Calculated properties

Crystal & Space group & System & Functional & Remark & E$_{f}$ [eV] \\
\hline
Mg$_{5}$Rh$_{6}$Sn & C2/m & neutral Rh vacancy (VRh) (next to 6 Mg and 2 Sn), vs. pure elements, 36 atoms/cell & GAM & doubtful: it includes the strain energy of another functional's geometry & 2.26 \\
ordered In$_{0.25}$Ga$_{0.25}$Al$_{0.5}$P & R3m & neutral missing P atom (next to 1 Al and 3 In), relative to the pure elements, supercell of 32 atoms & PBEsol & - & 2.22 \\
Pd2Au & I4/mmm & neutral Pd vacancy, 27-atom cell, Pd-rich & PET-OMAD-S (machine-learned potential) & - & 1.39 \\
Pb$_{3}$S$_{2}$Te & P-1 & neutral Pb vacancy (VPb) (next to 3 S and 3 Te), vs. pure elements, 24 atoms/cell & r2SCAN & - & 2.28 \\
AgGaTe2 & P-4m2 & neutral Ga interstitial, 32-atom cell, from the pure elements & revTPSS & doubtful: it includes the strain energy of another functional's geometry & 0.92 \\
HfZrO4 & I41/amd & neutral Zr-on-Hf antisite, 24-atom cell, from the pure elements & PET-OMat-S (machine-learned potential) & - & 0.27 \\
InGa6AlP8 & P1 & neutral Al-on-Ga antisite (site 5 of 6), 32-atom cell, from the pure elements & LDA & doubtful: it includes the strain energy of another functional's geometry & -0.13 \\
MgAu6Zn5 & C2/m & neutral Zn vacancy (site 3 of 3), 24-atom cell, from the pure elements & HSE06 & doubtful: it includes the strain energy of another functional's geometry & 0.80 \\
Ga$_{5}$Al$_{3}$P$_{5}$As$_{3}$ & P1 & neutral Al-on-Ga antisite defect (AlGa) (site 4 of 5), vs. pure elements, 32 atoms/cell & LDA & doubtful: it includes the strain energy of another functional's geometry & -0.12 \\
CdZn3S3Te & Cm & neutral Te interstitial, 32-atom cell, from the pure elements & r2SCAN & - & 2.14 \\
MgNbPt$_{2}$ & P4/mmm & neutral Nb-on-Mg antisite defect (NbMg), vs. pure elements, 32 atoms/cell & HSE06 & doubtful: it includes the strain energy of another functional's geometry & 1.71 \\
Zr$_{5}$TiN$_{6}$ & P-3m1 & neutral O interstitial (O$_{\mathrm{i}}$), vs. pure elements, 36 atoms/cell & MACE-MPA-0 (machine-learned potential) & - & -0.24 \\
Bi$_{2}$Sb$_{4}$S$_{2}$Te$_{7}$ & P3m1 & neutral Sb vacancy (VSb) (site 3 of 4), vs. pure elements, 45 atoms/cell & TM & doubtful: it includes the strain energy of another functional's geometry & 1.24 \\
FeCo8S8 & Fm-3m & neutral Co vacancy, 34-atom cell, from the pure elements & PBEsol & - & 1.04 \\
AgCuTl2Cl6 & I4/mmm & neutral Tl-on-Cl antisite (site 1 of 2), 30-atom cell, from the pure elements & HSE06 & doubtful: it includes the strain energy of another functional's geometry & -0.10 \\
ZrMo$_{3}$S$_{6}$Te$_{2}$ & P3m1 & neutral Mo-on-Te antisite defect (MoTe) (site 1 of 2), vs. pure elements, 36 atoms/cell & rev-vdW-DF2 & - & 3.62 \\